With GGA-PBEsol, we obtain for BiGaO3 [Pcca] (-0.75% equibiaxial strain in (010)) a volume of 13.7 Å³ per atom.
Calculations on MoN [P63/mmc] (+0.5% uniaxial strain along [0001]) with HSE yield a density of states within about 0.2 eV of the Fermi level of 0.276 states/eV per atom, an energy relative to the unstrained cell of 0.501 meV/atom and a uniaxial stress, positive in tension of 3.575 GPa.
Calculations on WRuPtPd [Pmmm] with PET-MAD-S 1.6 (machine-learned potential) yield a formation energy of -0.04 eV per atom.
With GGA-PBEsol, we obtain for Ca3MgCu2 [P4/mmm] (-1% equibiaxial strain in (100)) a density of states within about 0.2 eV of the Fermi level of 0.820 states/eV per atom, an energy relative to the unstrained cell of 0.853 meV/atom and a mean in-plane stress, positive in tension of -0.609 GPa.
With HSE, we obtain for PdRh2Ga3 [P4/mmm] (remark: without LO-TO splitting) a highest zone-center phonon of 236 cm⁻¹.
Calculations on MoAl [P63/mmc] with r²SCAN yield a volume of 15.4 Å³ per atom.
Calculations on ordered Sc0.75Al0.25N [I4/mmm] ((001)-plane biaxial strain: +1%, cell clamped out of plane) with SevenNet-l3i5 (machine-learned potential) yield an energy relative to the unstrained cell of 3.188 meV/atom and a mean in-plane stress, positive in tension of 4.567 GPa.
With r²SCAN, we obtain for BaPdLiGa [R3m] a lowest optical phonon at the zone centre (negative if imaginary) of 39.65 cm⁻¹.
With GGA-PBEsol, we obtain for Sn4P5N3 [R3] a volume of 16.8 Å³ per atom.
With r²SCAN, we obtain for SrCaNBr [P63mc] (remark: without LO-TO splitting) a highest zone-center phonon of 473 cm⁻¹.
Calculations on PdF4 [Fdd2] (+2.4% biaxial strain in the (001) plane) with GGA-PBEsol yield a lowest optical phonon at the zone centre (negative if imaginary) of 44.28 cm⁻¹.
With AM05, we obtain for TiAlSi [P-62m] a calculated band gap of 0.00 eV.
With HSE03, we obtain for ordered Sn0.125Si0.875 [I-42m] a calculated smallest direct gap of 1.032 eV.
Calculations on K4GaBr5 [I4] with GGA-PBEsol yield a volume of 34.0 Å³ per atom.
With r²SCAN, we obtain for ordered Ga0.75Al0.25P0.75As0.25 [Cm] a formation energy of -0.56 eV per atom.
With optB86b-vdW, we obtain for TaZrS3Te [P3m1] a density of states within about 0.2 eV of the Fermi level of 0.607 states/eV per atom.
With PET-MAD-S 1.6 (machine-learned potential), we obtain for Rb3CdH5 [I4/mcm] (+1.6% equibiaxial strain in (001)) a volume of 21.5 Å³ per atom.
Calculations on Sn5SiAs6 [Cm] with HSE06+D3(BJ) yield a formation energy of -0.06 eV per atom.
With GGA-PBEsol, we obtain for KCl2F [P4/mmm] a formation energy of -1.43 eV per atom.
Calculations on Sr2SCl2 [P-3m1] with vdW-DF3-opt2 yield an electron effective mass of 0.58 electron masses.
With r2SCAN+rVV10, we obtain for Mo3S2Te4 [P3m1] (remark: without LO-TO splitting) a highest zone-center phonon of 349 cm⁻¹.
With r2SCAN+D3(BJ), we obtain for Hf2ZrS2Se4 [C2/m] a volume of 24.4 Å³ per atom.
With HSE, we obtain for Ba2Fe2OSe2F2 [I4/mmm] a formation energy of -2.38 eV per atom.
Calculations on Cu5SnSb [P4/mmm] with LDA yield a formation energy of 0.10 eV per atom.